Simulation summary

- (001)-oriented AgTa surface in P4/nmm, 12.1 Å thick: WC density of states within about 0.2 eV of the Fermi level 1.278 states/eV per atom
- AuAg2 in P-3m1, (0001) surface, 7.2 Å film: DFT-PBEsol (remark: doubtful) density of states within about 0.2 eV of the Fermi level 0.329 states/eV per atom
- ZrBeB, film with its surfaces parallel to the (11-20) planes, film thickness ~8 Å, plane indexed on the ordered lattice, Mg replacing the outermost Be atoms: DFT-PBEsol density of states within about 0.2 eV of the Fermi level 0.517 states/eV per atom
- HfNi2GaAs in I4mm: DFT-PBEsol density of states within about 0.2 eV of the Fermi level 0.600 states/eV per atom
- (001)-oriented FeSi-type AlPt surface, 7.4 Å thick: WC density of states within about 0.2 eV of the Fermi level 0.318 states/eV per atom
- GdScSi2 in Amm2, (110) surface, 8.4 Å film: DFT-PBE density of states within about 0.2 eV of the Fermi level 0.646 states/eV per atom, spin polarisation near the Fermi level 0.44 %, largest spin moment on one atom 6.978 μB
- Sc2Ni2Sn in P4/mbm, (100) surface, 3.5 Å film: DFT (r2SCAN) density of states within about 0.2 eV of the Fermi level 0.549 states/eV per atom
- InAuSe2 in R3m: DFT-PBEsol density of states within about 0.2 eV of the Fermi level 0.207 states/eV per atom, mean Fermi velocity 3.416 10⁵ m/s
- NiCoSi2 in Pmn21: WC density of states within about 0.2 eV of the Fermi level 0.345 states/eV per atom
- (110)-oriented CaBaSi4 surface in C2221, 6.5 Å thick: WC (remark: doubtful) density of states within about 0.2 eV of the Fermi level 0.387 states/eV per atom
- AuBe in P213, (001) surface, 4.7 Å film: DFT (r2SCAN) (remark: doubtful) density of states within about 0.2 eV of the Fermi level 0.359 states/eV per atom
- B2 CuY: DFT-PBE density of states within about 0.2 eV of the Fermi level 0.581 states/eV per atom, mean Fermi velocity 5.864 10⁵ m/s